Computed values

1. AgCuIn2S4 [I-42m]: HSE06 theoretical band gap 1.1 eV
2. CuNiZn2 [Fm-3m]: r2SCAN mean Bader basin volume (Ni) 12.6 Å³, mean Bader basin volume (Cu) 12.1 Å³, mean Bader basin volume (Zn) 11.7 Å³
3. C4K3N4O2Tc [P-1]: r2SCAN elastic constant (C24) -5.8 GPa, elastic constant (C25) 4.4 GPa, elastic constant (C26) 3.9 GPa, elastic constant (C34) -4.3 GPa, elastic constant (C35) 1.2 GPa, elastic constant (C36) 0.1 GPa
4. TiCoAl2 [Cmcm]: r2SCAN mean Bader basin volume (Ti) 11.3 Å³, mean Bader basin volume (Co) 25.8 Å³, mean Bader basin volume (Al) 10.0 Å³
5. DyCr4Al8 [I4/mmm]: r2SCAN states at the Fermi level 0.28 per eV per atom
6. CsI6RbTc [P312]: HSE06 theoretical band gap 2.2 eV
7. Al3NiPd2Sc3 [P-62m]: r2SCAN states at the Fermi level per eV per atom of its element (Sc 3d) 0.94, states at the Fermi level per eV per atom of its element (Ni 3d) 0.45, states at the Fermi level per eV per atom of its element (Pd 4d) 0.16, states at the Fermi level per eV per atom of its element (Al 3p) 0.58
8. cubic double perovskite Ba2IrO6Y: r2SCAN interband ε2 (3 eV) 2.1, interband ε2 (5 eV) 0.30
9. Ca2Rb2S6U [C2/m]: r2SCAN+rVV10 mean Bader charge (Rb) 0.82 e, mean Bader charge (Ca) 1.51 e, mean Bader charge (U) 2.21 e, mean Bader charge (S) -1.15 e
10. Cl4F2K2Os [I4/mmm]: HSE06 theoretical band gap 2.2 eV
11. K2NpPaS4 [P2/m]: HSE06 theoretical band gap 0.0 eV
12. TiV4Ru5 [P4/mmm]: r2SCAN site moments (Ti) 0.08 μB
13. BaCoO2 [P3121]: r2SCAN+U electrons per atom (filled shells, Ba 5p) 5.9, band centre from the valence band top (filled shells, Ba 5p) -11.93 eV, electrons per atom (filled shells, Co 3d) 7.2, band centre from the valence band top (filled shells, Co 3d) -3.02 eV, electrons per atom (filled shells, O 2p) 5.3, band centre from the valence band top (filled shells, O 2p) -2.84 eV
14. Ta11W [Cmmm]: r2SCAN states at Fermi level with spin-orbit coupling 1.19 per eV per atom, cohesive energy with spin-orbit coupling 7.53 eV/atom
15. PTa [I41md]: r2SCAN permittivity at 633 nm (ε1) 12, permittivity at 633 nm (ε2) 18
16. GeMg8Pt2 [Immm]: r2SCAN electrons per atom (filled shells, Pt 5d) 9.5, band centre from the Fermi level (filled shells, Pt 5d) -3.43 eV, electrons per atom (filled shells, Ge 4s) 1.8, band centre from the Fermi level (filled shells, Ge 4s) -8.59 eV, electrons per atom (filled shells, Ge 4p) 4.4, band centre from the Fermi level (filled shells, Ge 4p) -2.84 eV
17. Al5Ni2Sc [Immm]: r2SCAN field gradient Vzz (Sc) 4.45 ×10²¹ V/m², field gradient's asymmetry (Sc) 0.21, quadrupole coupling size (Sc) 23.7 MHz, highest NQR line (Sc) 5.05 MHz, field gradient Vzz (Ni) 1.03 ×10²¹ V/m², field gradient's asymmetry (Ni) 0.30
18. Cs2SnVCl6 [Fm-3m]: r2SCAN+U+rVV10 volume 29 Å³/atom
19. Sn4TeSe3 [Pm]: r2SCAN+rVV10 states at the Fermi level 0.006 per eV per atom
20. P2Sc3Se [P-3m1]: r2SCAN interband ε2 (3 eV) 9.5, interband ε2 (5 eV) 8.7
21. Y3AgCd3Ga2 [P-62m]: r2SCAN plasma frequency 3.41 eV, rms Fermi velocity 5.24 ×10⁵ m/s, resistivity times mean free path 23.8 ×10⁻¹⁶ Ω m², lowest plasma frequency 2.35 eV, highest plasma frequency 4.88 eV, resistivity times mean free path along best axis 11.4 ×10⁻¹⁶ Ω m²
22. Bi2Cu2O4Te2Y [I4/mmm]: r2SCAN+rVV10 bulk modulus 72 GPa
23. FeTiV [Cmcm]: r2SCAN states at the Fermi level per eV per atom of its element (Ti 3d) 0.49, states at the Fermi level per eV per atom of its element (V 3d) 0.59, states at the Fermi level per eV per atom of its element (Fe 3d) 0.38
24. Al5Rh3 [Cmmm]: r2SCAN electrons per atom (filled shells, Rh 4d) 8.5, band centre from the Fermi level (filled shells, Rh 4d) -3.40 eV, electrons per atom (filled shells, Al 3p) 2.1, band centre from the Fermi level (filled shells, Al 3p) -4.73 eV
25. Br5CaRb2Tl [P4/mmm]: r2SCAN shifted to the HSE06 gap + spin-orbit coupling onset of direct absorption at 1 per μm 3.84 eV, theoretical onset above band gap 0.00 eV, onset of direct absorption at 10 per μm 4.23 eV, direct absorption at 589 nm 0.00 per μm, efficiency of an ideal solar cell 0.5 μm thick by direct absorption 0.2 %
26. Pt4ScTa [C2/m]: r2SCAN mean interband ε2 from 800 to 2500 nm 31
27. AgRuF7 [P21/c]: HSE06 theoretical band gap 2.7 eV
28. monoclinic CoSb2: r2SCAN resistivity times mean free path along worst axis 208 ×10⁻¹⁶ Ω m²
29. C12H26Cl4N2O2Pt [P-1]: r2SCAN+rVV10 cohesive energy with spin-orbit coupling 4.14 eV/atom
30. NiMn2SnO6 [P1]: HSE06 theoretical band gap 1.8 eV
31. Ag4CaY3 [P4/mmm]: r2SCAN states at the Fermi level 0.64 per eV per atom
32. RbCrGe2Cl8 [P-3]: r2SCAN+U+rVV10 magnetisation 0.11 T